{"compound": "cubic Cu", "space_group": "Fm-3m, No. 225", "system": "adsorbed H* on the (100) facet, unreconstructed, with the step along [011], on the vicinal (9 -1 1) surface with terraces 11.4 Å wide, one H per 7.6 Å of step", "method": "RPBE on rescaled PBEsol geometries", "remark": "not checked against measurements", "step-edge binding energy Eb (most favourable terrace site to most favourable step site, positive for attraction to the step) [eV]": 0.08, "change in step line energy upon H segregation from the terrace to the step edge [meV/Å]": -10, "log10 enrichment factor of the preferred step site over the preferred terrace site from dilute-limit Boltzmann statistics at 25 °C": 1.3, "log10 enrichment factor of the preferred step site over the preferred terrace site from dilute-limit Boltzmann statistics at 200 °C": 0.8, "log10 enrichment factor of the preferred step site over the preferred terrace site from dilute-limit Boltzmann statistics at 400 °C": 0.6}